formula & case & theory & remark & number of contacts per unit area between film O and electrode Ti atoms [per nm²] & shortest O(film)–Ti(electrode) distance [Å] & interatomic distance averaged over O(film)···Ti(electrode) contacts [Å] & number of contacts per unit area between film Hf and electrode Ti atoms [per nm²] & shortest Hf(film)–Ti(electrode) distance [Å] & interatomic distance averaged over Hf(film)···Ti(electrode) contacts [Å] \\
\hline
a shorted capacitor of polar (Pca21) Hf0.5Zr0.5O2 (001) between Ti-ended TiN(111) electrodes & 8 cation planes thick, ordered alloy, rock-salt TiN strained to fit the film, abrupt single-domain model, polarization counted from cubic fluorite, with 1/2 O removed and 1/2 F added for each outermost cation at its top interface, polarized away from the top interface, at the interface that the polarization points toward & r2SCAN+rVV10 & not checked against measurements; the film became distorted at an interface; the film reconstructed here & 22.7 & 2.08 & 2.18 & 12.6 & 2.86 & 3.27 \\